- PuSbTe(1 0 0) surface (space group No. 129), 10.7 Å slab: r2SCAN meta-GGA DOS within ~0.2 eV of EF 0.751 states/eV per atom, spin polarization near EF 60.63 %, maximum site-projected spin moment 4.943 Bohr magnetons
- SrCuZn (space group No. 189): r2SCAN+D3(BJ) DOS within ~0.4 eV of EF 0.559 states/eV per atom
- Zr6FeBi2 (space group No. 157): HISS DOS within ~0.4 eV of EF 0.576 states/eV per atom
- ScVCr2O6 (space group R3), neutral Sc-on-Cr antisite (site 2 of 2), 40-atom cell, from the pure elements: GGA-PBEsol E_f -3.69 eV